{"compound": "4H-SiC", "space_group": "P63mc, #186", "method": "PET-OMAD-S (machine-learned potential)", "ΔE (vs. R3m phase) [meV/atom]": 1.06}
{"compound": "RuCoNi2", "space_group": "R3m", "method": "r2SCAN+rVV10", "density of states within about 0.2 eV of the Fermi energy [states/eV per atom]": 1.131, "degree of spin polarisation around EF [%]": -14.85, "largest single-site spin moment (m_max) [Bohr magnetons]": 2.039}
{"compound": "CaZnH4", "space_group": "Cmmm, #65", "method": "RPBE", "remark": "doubtful: so small a gap may close between the k-points", "calculated electronic band gap [eV]": 0.0}
{"compound": "BiNiWO6", "space_group": "C2/m, #12", "method": "PBE+U", "lattice parameter a [Å]": 15.90, "cell length b [Å]": 3.774, "lattice parameter c [Å]": 8.101, "interaxial angle β in the conventional cell [deg]": 105.7}